crystal  symmetry  case  functional  remark  result
Ru2Rh  P63/mmc  -  r²SCAN+SOC  -  density of states within about 0.2 eV of the Fermi level 0.966 states/eV per atom
trigonal Zr3S4Te2  #156  -2% biaxial strain parallel to (0001)  HSE06+D3(BJ)  -  density of states within about 0.2 eV of the Fermi level 0.199 states/eV per atom; energy relative to the unstrained cell 8.746 meV/atom; mean in-plane stress, positive in tension -3.031 GPa
NbNiAl2  Pmmn  -  hybrid DFT (HSE06)  -  density of states within about 0.2 eV of the Fermi level 0.385 states/eV per atom
In5Zn  C2/m  -  hybrid DFT (HSE06)  doubtful: it relaxed to a cell whose proportions differ from the given one's by over 8%  density of states within about 0.2 eV of the Fermi level 0.345 states/eV per atom
IrPdCuGa  F-43m  +2% biaxial strain in the (001) plane  DFT (r2SCAN)  -  density of states within about 0.2 eV of the Fermi level 0.328 states/eV per atom; mean Fermi velocity 6.104 10⁵ m/s; energy relative to the unstrained cell 6.609 meV/atom; mean in-plane stress, positive in tension 4.131 GPa
Ni2Cd3  P-3m1  on the lattice of Pd2Cd3  MS-B86bl  -  density of states within about 0.2 eV of the Fermi level 0.646 states/eV per atom
Au3InSnBi  R3  +3.6% shear strain between [11-20] and [1-100]  DFT-PBEsol  -  density of states within about 0.2 eV of the Fermi level 0.414 states/eV per atom; energy relative to the unstrained cell 0.542 meV/atom; shear stress 0.197 GPa
tetragonal Ir5Ni  #123  -2% biaxial strain parallel to (110)  DFT (r2SCAN)  -  density of states within about 0.2 eV of the Fermi level 0.902 states/eV per atom; energy relative to the unstrained cell 21.28 meV/atom; mean in-plane stress, positive in tension -13.18 GPa
cubic CaMg  #221  -  BLYP  -  density of states within about 0.2 eV of the Fermi level 0.881 states/eV per atom; mean Fermi velocity 5.422 10⁵ m/s; Drude plasma energy (mean over directions) 5.335 eV; resistivity times mean free path, ρλ (mean over directions) 11.79 10⁻¹⁶ Ω m²
tetragonal Mg2Y3Li  #123  -  DFT-PBEsol  -  density of states within about 0.2 eV of the Fermi level 1.149 states/eV per atom; shear modulus (Hill average) 22.95 GPa; Young's modulus (Hill average) 57.56 GPa; elastic constant C11 54.29 GPa; elastic constant C12 32.81 GPa; elastic constant C13 30.66 GPa
rhombohedral Ir  #166  -  hybrid DFT (HSE06)  -  density of states within about 0.2 eV of the Fermi level 0.812 states/eV per atom; mean Fermi velocity 6.648 10⁵ m/s
rhombohedral AgZn2Ga  #160  +1.12% shear, axes [1-100] and [11-20]  r²SCAN+rVV10  -  density of states within about 0.2 eV of the Fermi level 0.263 states/eV per atom; mean Fermi velocity 10.36 10⁵ m/s
rock-salt GaP  #225  -  TASK  -  density of states within about 0.2 eV of the Fermi level 0.475 states/eV per atom; mean Fermi velocity 7.981 10⁵ m/s
tetragonal ZrAgZnIn  #99  -  HISS  -  density of states within about 0.2 eV of the Fermi level 0.348 states/eV per atom; mean Fermi velocity 7.051 10⁵ m/s
monoclinic La4In4SeS  #12  -  DFT (r2SCAN)  -  density of states within about 0.2 eV of the Fermi level 0.281 states/eV per atom
tetragonal LuTiGe  #129  -  DFT-PBEsol  -  density of states within about 0.2 eV of the Fermi level 0.865 states/eV per atom; Drude plasma energy (mean over directions) 2.692 eV; Drude plasma energy (in the basal plane) 3.077 eV; Drude plasma energy (along c) 1.675 eV; resistivity times mean free path, ρλ (mean over directions) 19.35 10⁻¹⁶ Ω m²; resistivity times mean free path, ρλ (in the basal plane) 14.97 10⁻¹⁶ Ω m²